Simulation summary

According to GGA-PBE, CdMn4O8 (C2/m, monoclinic) has a density ρ of 4.686 g/cm^3, a mean nearest-neighbour distance of 1.962 angstrom, an a-axis lattice constant of 10.01 angstrom, a unit-cell parameter b of 5.856 angstrom, a lattice parameter c of 6.482 angstrom and a conventional-cell β of 120.8 degrees.

According to PET-OMat-S (machine-learned potential), YSc2N3 (I4/mmm) has a ΔE_f of -1.85 eV atom⁻¹.

According to SevenNet-0 (machine-learned potential), a two-dimensional (2D) nanosheet of BrMoTe4 (remark: without LO-TO splitting) has a maximum zone-center phonon frequency (no LO-TO splitting) of 204 cm^-1.

At the GGA-PBEsol level, BiS4SbTl2 (C2/m, monoclinic) (sheared by +1.5% between the [100] and [010] axes) shows a mean nearest-neighbour distance of 2.848 angstrom, a shortest center-to-vertex distance in the S coordination polyhedron of 2.760 angstrom and a first-shell S bond distance (max.) of 3.152 angstrom.

At the PET-OMat-S (machine-learned potential) level, Ir2Pd2GeSi3 (Pm) shows a lowest Γ-point phonon frequency excluding acoustic modes (imaginary reported as negative) of 81.43 cm^-1.

At the SCAN level, LiLaPbP2 (Pmmm) shows a N(E) within ~0.2 eV of E_F of 0.268 states/eV per atom.

According to PET-OMat-S (machine-learned potential), Sc2Ta2Al3 (P6/mmm) has a cell volume per atom of 18.4 Å³/atom.

According to DFT-LDA, CoGeNiSi (Pmn21, orthorhombic) has a N(E) within ~0.2 eV of E_F of 0.326 states/eV per atom.

According to GGA-PBEsol, CdIn2Se4 (I-42m, tetragonal) (+1.2% equibiaxial strain in (001)) has a cell volume per atom of 28.3 Å³/atom.

According to GGA-PBE, Ca2GeN4Ti (I-4, tetragonal) (-3% biaxial strain parallel to (001), zero out-of-plane strain) has an electron effective mass m* of 0.95 m₀.

At the GGA-PBEsol level, BeNaSb (P63/mmc, hexagonal) (-1.6% equibiaxial strain in (0001)) (remark: without LO-TO splitting) shows a maximum zone-center phonon frequency (no LO-TO splitting) of 570 cm^-1.

According to GGA-PBE, TiSiC2 (P3m1) has a ΔE_f of -0.12 eV atom⁻¹.